Calculated properties

ordered GaTe0.5Se0.25S0.25 in P3m1 | PBEsol+D3 | formation energy -0.4 eV/atom
GeSi2O6 in C2, -1.5% uniaxial strain along [001] | r2SCAN (remark: doubtful) | hole mass (harmonic mean over directions) 3.382 m_e
CrNiO4 in Cmcm, +1.6% biaxial strain parallel to (001) | PBE0 | largest spin moment on one atom 1.616 μB
WZn6TeN8 in Pm, +1.2% [001] uniaxial strain | PBEsol | lattice constant a 5.327 Å | lattice constant b 6.498 Å | lattice constant c 5.717 Å | density 6.844 g/cm³ | mean distance to the nearest neighbour 1.959 Å | shortest distance from N to its first shell of neighbours 1.870 Å
GaScBa2O4F2 in I4/mmm | PBEsol | computed band gap 3.6 eV
hexagonal BN, -0.5% biaxial strain parallel to (0001) | GW (G0W0 from PBE) | computed band gap 4.9 eV; vs experiment: unstrained BN (hexagonal, P63/mmc): band gap 5.96 eV (indirect)
ordered Ga0.375Al0.625As in P3m1, +2.4% biaxial strain parallel to (11-20) | PBE | hole mass (harmonic mean over directions) 0.120 m_e | energy relative to the unstrained cell 11.55 meV/atom | mean in-plane stress, positive in tension 3.189 GPa
ordered In0.5Al0.5P in P3m1, ordered P3m1 structure with 33% unlike-atom pairs | GFN1-xTB (tight binding) | volume 24 Å³/atom
Li5AgCl6 in C2/m | LDA | mean electron effective mass 0.53 m_e
Sn2CuAu in P-3m1, +3% biaxial strain parallel to (0001) | PBEsol | density of states within about 0.4 eV of the Fermi level 0.356 states/eV per atom | energy relative to the unstrained cell 17.45 meV/atom | mean in-plane stress, positive in tension 4.503 GPa
wurtzite AlN in P6_3mc | LDA | bulk modulus 211 GPa; vs experiment: bulk modulus 210 GPa (wurtzite, 300 K, adiabatic, derived from single-crystal stiffnesses)
In2Sc4YN7 in Cm, +3.6% [010] uniaxial strain | PBEsol | longest distance from In to its first shell of neighbours 2.415 Å | mean transverse strain -0.722 %
AlGa3Sc2N6 in P2/m | SevenNet-l3i5 (machine-learned potential) | bulk modulus 216 GPa
VTiC2 in Imma | SevenNet-l3i5 (machine-learned potential) | transverse speed of sound in a polycrystal 5.445 km/s | elastic Debye temperature 846.7 K
ordered Sn0.5Ge1.5SiN4 in Imm2, +2% biaxial strain parallel to (001), zero out-of-plane strain | PBE | mean electron effective mass 0.20 m_e
B6N5P in Cm | r2SCAN | lattice constant a 9.990 Å | lattice constant b 2.656 Å | lattice constant c 6.420 Å | density 3.367 g/cm³ | mean distance to the nearest neighbour 1.598 Å | β of the conventional cell 106.2 °
GeZrO4 in Cmmm, -1% uniaxial strain along [010] | PET-MAD-S 1.6 (machine-learned potential) | energy relative to the unstrained cell 1.626 meV/atom | uniaxial stress, positive in tension -4.836 GPa
SnCoAg2O4 in C2/m, ferromagnetic | PBE (remark: doubtful) | density of states within about 0.4 eV of the Fermi level 0.251 states/eV per atom | spin polarisation near the Fermi level -72.24 %
PbHfBa2O6 in P4/mmm | HSE06 | computed band gap 2.9 eV
MgCr2Nb2O9 in Cmc21 | r2SCAN | largest spin moment on one atom 2.900 μB
Sn2Cu3Ag3 in Pmm2, +1.5% biaxial strain parallel to (001), zero out-of-plane strain | PBEsol | mean distance to the nearest neighbour 2.746 Å | shortest distance from Cu to its first shell of neighbours 2.694 Å | longest distance from Cu to its first shell of neighbours 3.194 Å
BAsO4 in I-4, constrained to the BPO4 lattice | PBEsol | lowest optical phonon at the zone centre (negative if imaginary) 225.1 cm⁻¹ | mean electronic relative permittivity 3.219 | long-wavelength refractive index (mean over directions) 1.794 | birefringence (extraordinary less ordinary index) 0.020; vs experiment: unstrained BAsO4 (tetragonal, I-4): refractive index 1.68 (at 589 nm)
Pd2CoSi6 in Immm | MACE-MPA-0 (machine-learned potential) | shear modulus (Hill average) 19.10 GPa | Young's modulus (Hill average) 54.86 GPa | Poisson's ratio (Hill average) 0.436 | longitudinal speed of sound in a polycrystal 5.602 km/s | transverse speed of sound in a polycrystal 1.882 km/s | elastic Debye temperature 258.1 K
GaBPSb in P3m1, -1.6% biaxial strain parallel to (10-10) | LDA | lowest optical phonon at the zone centre (negative if imaginary) 69.16 cm⁻¹